| Crystal | Space group | Case | Functional | Remark | Static relative permittivity | experiment |
|---|---|---|---|---|---|---|
| CuGaCl4 | I-4 | +2% biaxial strain in the (001) plane | r2SCAN meta-GGA | - | 4.8 | - |
| Rb2Ag2TiSe4 | C222 | - | DFT (PBEsol) | - | 10.1 | - |
| Na2Cs2PoTe | Imma | - | DFT (PBEsol) | - | 9.0 | - |
| Ga2Na2OSe3 | C2 | +1% [010] uniaxial strain | DFT (PBEsol) | - | 11.5 | - |
| BeCdSSe | Pmn2_1 | - | DFT (PBEsol) | - | 9.2 | - |
| Bi2ScNaO6 | R3 | -1.5% equibiaxial strain in (0001) | r2SCAN meta-GGA | doubtful | 21.2 | - |
| ordered KBr0.5Cl0.5 | P-6m2 | - | DFT (PBEsol) | - | 4.2 | - |
| Ba2SeH2 | I4/mmm | - | r2SCAN+D3(BJ) | - | 12.3 | - |
| gamma-Sr2GeSe4 | - | -0.75% equibiaxial strain in (001) | r2SCAN meta-GGA | - | 11.2 | - |
| InY2RbS4 | P-6m2 | -1% equibiaxial strain in (11-20) | DFT (PBEsol) | - | 16.7 | - |
| YAP (yttrium orthoaluminate) | - | +1.2% [100] uniaxial strain | r2SCAN meta-GGA | - | 16.7 | unstrained YAlO3 (Pnma): static permittivity 15.7 (at microwave frequency) |
| Zn4S3Se | Pmm2 | - | r2SCAN meta-GGA | - | 8.8 | - |
| InLi2RbBr5Cl | P1 | at a pressure of 2 GPa | r2SCAN meta-GGA | - | 6.4 | - |
| Sn2CN4 | Aea2 | +1.2% [001] uniaxial strain | r2SCAN meta-GGA | - | 10.8 | - |
| calcium oxide (CaO) | - | at a pressure of 12 GPa | DFT (PBEsol) | - | 12.6 | CaO (Fm-3m) at ambient pressure: static permittivity 11.8 (283 K, at 2 MHz) |
| ordered Cs0.5Rb0.5AlS2 | C2 | - | r2SCAN+D4 | - | 7.2 | - |
| tetragonal yttrium niobate | - | -0.75% [001] uniaxial strain | DFT (PBEsol) | - | 21.4 | - |
| V2LuLaO8 | I-4m2 | - | r2SCAN+D3(BJ)-ATM | - | 12.4 | - |
| Cs3RbS2 | P-4m2 | - | DFT (PBEsol) | - | 7.0 | - |
| ordered Al0.5In0.5P0.5As0.25Sb0.25 | P1 | - | DFT (PBEsol) | doubtful | 14.0 | - |
| SrSeF6 | C2/m | - | DFT (PBEsol) | - | 8.5 | - |
| sodium yttrium oxide (NaYO2) | P6_3/mmc | -1% [11-20] uniaxial strain | r2SCAN meta-GGA | - | 13.8 | - |
| CuMgCsSe2 | Cmme | - | r2SCAN meta-GGA | - | 8.3 | - |
| ordered NaBeAs0.75P0.25 | I4mm | - | r2SCAN+D3(BJ)-ATM | - | 12.1 | - |
| orthorhombic zinc germanium nitride | - | +1% [100] uniaxial strain | r2SCAN meta-GGA | - | 10.1 | - |
| BaAl2O4 | C2 | - | r2SCAN meta-GGA | doubtful | 12.6 | - |
| Lu4PbBaO8 | Amm2 | -3% equibiaxial strain in (001) | DFT (PBEsol) | - | 26.1 | - |
| NbSc2KO6 | R3 | - | DFT (PBEsol) | - | 18.1 | - |
| CdAs2PbO6 | R3 | same cell size and shape as CdSb2PbO6 | DFT (PBEsol) | - | 10.8 | - |
| LaScTa2O8 | C2 | -3% biaxial strain in the (100) plane, other dimensions held | DFT (PBEsol) | - | 24.2 | - |
| barium aluminum tantalate (Ba2AlTaO6) | P4/mmm | - | DFT (PBEsol) | - | 40.5 | - |
| CuScSe2 | P-42_1m | same cell size and shape as ScCuS2 | r2SCAN+D3(BJ) | doubtful | 18.4 | - |